## aluminum tantalum niobium oxide Al$_{2}$TaNbO$_{8}$ in No. 8
PBEsol results
remark: doubtful: the cell and its end members may not have kept one structure
AlTaO$_{4}$–AlNbO$_{4}$ mixing energy (Cmc21 endmembers as reference): 1.957 meV per atom